Calculated properties

rev-vdW-DF2 run on the reaction Cu(P(CH3)3)(acac)* → Cu(P(CH3)3)* + acac* on Al-terminated θ-CuAl2(001) precovered with 10.9 Al per nm², 1.83 nm² cell, acac: acetylacetonate (remark: the saddle has no imaginary mode on a rigid slab; an earlier saddle may be higher) finished: transition-state Cu–O bond length for the bond being broken = 2.79 Å, ZPE correction to Ea,fwd = -0.01 eV